Simulation summary

We ran r²SCAN+rVV10 on BiAsTe$_3$ (10$\bar{2}$) (P2$_1$/m, No. 11) (terminated by Te over BiTe, As and Te) and found that its γ$_{surf}$ is 0.34 J m⁻².